1. Ba3Ni2O6 (space group I4/mmm): DFT (PBEsol) density of states within about 0.4 eV of the Fermi energy 0.630 states/eV per atom, electron spin polarization in an energy window around EF -0.84 %, maximum local spin moment 0.554 μ_B
2. orthorhombic MoV2O8 (space group Cmm2): GLLB-SC harmonic average of the effective mass of holes over crystal directions 2.154 m0